Computed values

| crystal | space group | functional | result | expt. |
|---|---|---|---|---|
| MnCoBa2O6 | Cmc21 | r2SCAN+U | largest atom-resolved magnetic moment 2.57 μB; μ_0M_s 0.00 T; energy by which FM order is favored over the best competing order -12 meV per magnetic atom | - |
| SrCoO2 | Cmcm | r2SCAN+U | largest atom-resolved magnetic moment 2.41 μB; μ_0M_s 0.00 T; energy by which FM order is favored over the best competing order -77.9 meV per magnetic atom | - |
| PdCsF3 | P63/mmc | r2SCAN | ρ 5.64 g/cm^3; formation energy ΔE_cp relative to the most competing phases 16 meV/atom; cohesive energy per atom 3.61 eV per atom | - |
| RhSbO4 | I41md | r2SCAN+rVV10 | ρ 7.20 g/cm^3; formation energy ΔE_cp relative to the most competing phases -43 meV/atom; cohesive energy per atom 4.70 eV per atom | - |
| KInAt4 | Pnna | r2SCAN | V/N 49.1 Å^3/atom | - |
| MgEu | Cmcm | PBE | G-modulus 13 GPa; Young's modulus 33 GPa | - |
| RbNaFe2O4 | Pc | r2SCAN | magnetization M 0.00 Bohr magnetons per atom | - |
| NaCl-type MnTe | - | r2SCAN+rVV10 | computed direct gap E_g^dir 1.43 eV | MnTe (NiAs type, P63/mmc): smallest direct gap 1.3 eV (approximate) |
| PtHgCs2Cl6 | I4/mmm | HSE06 | computed direct gap E_g^dir 2.70 eV | - |
| Li4SiO4 | R3m | HSE06 | V/N 8.8 Å^3/atom | - |
| Rb2MnCl4 | I4/mmm | r2SCAN+U+rVV10 | magnetization M 0.00 Bohr magnetons per atom | - |
| V2Cs2HF5 | P4/mmm | r2SCAN+U | ρ 4.99 g/cm^3; formation energy ΔE_cp relative to the most competing phases 43 meV/atom | - |